Simulation summary

Crystal  Symmetry  Case  Method  Remark  Result
monoclinic HfO2  P21/c  Tc on Hf's site, charge +1, spin 1, about C1 symmetry, nucleus: O with 1 Tc at 2.13 Å, 3 Hf at 2.19 to 2.27 Å and 2 O at 2.42 to 2.44 Å, 2.13 Å from the atom with the most spin  PBEsol on HSE06 geometries  -  ¹⁷O hyperfine coupling (A_xx + A_yy + A_zz)/3 0.86 MHz; A_dip(¹⁷O) (A∥ = A_iso + 2A_dip) 2.43 MHz; oxygen-17 quadrupole coupling constant (QCC) -3.94 MHz; N↑ − N↓ in the atom's Voronoi cell 0.012 electrons
the reaction O2* → 2 O* on Ir(111) precovered with 1.9 (Cp) per nm²  -  1.61 nm² cell  RPBE//rev-vdW-DF2  not checked against measurements; an adsorbed state may be short-lived; the layer has a lower arrangement that the search missed  reaction energy E_rxn, non-interacting separate adsorbates -1.95 eV